Computed values

the reaction Al(CH3CH(CH2)CH3)(Me-amd)* → Al(CH3CH(CH2)CH3)* + Me-amd* on Al/Cu-terminated θ-CuAl2(101) (Me-amd: N,N'-dimethylacetamidinate) was studied in r²SCAN+rVV10//rev-vdW-DF2 (remark: the same calculation in rev-vdW-DF2 missed its lab check; DFT didn't follow the whole path), where its E_a from the adsorbed reactant equals 0.93 eV. the reaction CoCp(CO)2* → Co(cyclo[CCHCHCHCH])(CO)2* + H* on Co/Si-terminated CoSi(100) precovered with 20.5 Co per nm² (1.56 nm² cell) was studied in rev-vdW-DF2 (remark: this method missed its lab check on clean surfaces' barriers; a pose with a barely broken bond is lower; an adsorbate's ring lies on the surface, and has nearly left its metal; an adsorbed state may be short-lived; it may split as it lands), where its E_a from the adsorbed reactant equals 0.54 eV. Within rev-vdW-DF2, Ti(C6H6)2(ads) → Ti(C6H6)(ads) + C6H6(ads) on Si-terminated TiSi2(111) (C54 phase) precovered with 7.7×10¹⁴ CH3 per cm² (A = 1.82 nm²) (remark: this method missed its lab check on clean surfaces' barriers; the surface itself rearranges) is found to have an E_a from the adsorbed reactant of 1.95 eV and a transition-state energy referenced to the vapor-phase reactant of 1.42 eV. Within optB88-vdW//rev-vdW-DF2, the reaction Ir(EtCp)(chd)* → Ir(cyclo[CH2CHCHCHCHCH])(EtCp)* + H* on Ir(100) (chd: 1,3-cyclohexadiene) (remark: the same calculation in rev-vdW-DF2 missed its lab check; an adsorbed state has a lower form, perhaps behind a barrier) is found to have an E_a from the adsorbed reactant of 0.73 eV. scission of surface-bound Hf(HCl)(NH)Cl2 into surface-bound Hf(NH)Cl2 and HCl on the Hf/N termination of HfN(100) was studied in optB88-vdW//rev-vdW-DF2 (remark: the same calculation in rev-vdW-DF2 missed its lab check; freeing the products takes more than this barrier; a reactant or product has no intact minimum; further bonds break past the saddle), where its E_a from the adsorbed reactant equals 0.12 eV. Ni(CH2CHCH2)2* → Ni(CH2CHCH2)* + CH2CHCH2* on Si-terminated NiSi2(111) with 15.6 preadsorbed Si atoms/nm² (A = 1.15 nm²) was studied in optB88-vdW//rev-vdW-DF2 (remark: the same calculation in rev-vdW-DF2 missed its lab check on clean surfaces' barriers), where its E_a from the adsorbed reactant equals 0.14 eV, its transition-state energy referenced to the vapor-phase reactant equals -1.95 eV and its transition-state destabilisation relative to the clean surface, both energies referenced to the gas (positive = less stable) equals 0.88 eV. Within optB88-vdW//rev-vdW-DF2, the reaction Ti(CH3CH(CH3)O)3* → TiO(CH3CH(CH3)O)2* + CH3CHCH3* on N/Ti-terminated TiN(100) (remark: the same calculation in rev-vdW-DF2 missed its lab check) is found to have an E_a from the adsorbed reactant of 0.83 eV. Si2Cl6* → SiCl2SiCl3* + Cl*, Ni/Si-terminated NiSi(111), 1.9 acac nm⁻² precoverage (1.54 nm² cell, acac: acetylacetonate) was studied in r²SCAN+rVV10//rev-vdW-DF2 (remark: the same calculation in rev-vdW-DF2 missed its lab check on clean surfaces' barriers), where its E_a from the adsorbed reactant equals 0.91 eV and its transition-state energy referenced to the vapor-phase reactant equals 0.23 eV. the reaction MoO2(acac)2* → MoO2(acac)* + acac* on Mo(110) precovered with 4.6 NH per nm² (1.75 nm² cell, acac: acetylacetonate) was studied in RPBE//rev-vdW-DF2 (remark: only an estimate, as no saddle converged), where its E_a from the adsorbed reactant equals 1.34 eV, its transition-state energy referenced to the vapor-phase reactant equals -0.59 eV and its transition-state destabilisation relative to the clean surface, both energies referenced to the gas (positive = less stable) equals 1.93 eV. the reaction Ru(C2H5)Cp(CO)2* → Ru(C2H5)(CO)2* + (Cp)* on Ru(10-15) precovered with 4.1 C2H5 per nm² (A = 1.69 nm²) was studied in rev-vdW-DF2 (remark: this method missed its lab check on clean surfaces' barriers; the barrier may be far too high, as the path may not begin at the reactant's lowest pose; the saddle has no imaginary mode on a rigid slab; DFT didn't follow the whole path), where its E_a from the adsorbed reactant equals 1.09 eV. Within rev-vdW-DF2, the reaction Rh(C2H4)2(acac)* → Rh(C2H4)(acac)* + C2H4* on Rh(211) precovered with 4.5 Si per nm² (1.78 nm² cell, acac: acetylacetonate) (remark: this method missed its lab check on clean surfaces' barriers) is found to have an E_a from the adsorbed reactant of 0.76 eV and a transition-state energy referenced to the vapor-phase reactant of -2.16 eV. Within optB88-vdW//rev-vdW-DF2, the dissociation of adsorbed SiH3N(CH3)2 into adsorbed N(CH3)2 and SiH3 on Si-terminated CoSi2(111) with 5.4 preadsorbed Co atoms per nm² (A = 1.12 nm²) (remark: the same calculation in rev-vdW-DF2 missed its lab check on clean surfaces' barriers; an adsorbed state may be short-lived; it may split as it lands) is found to have an E_a from the adsorbed reactant of 1.39 eV.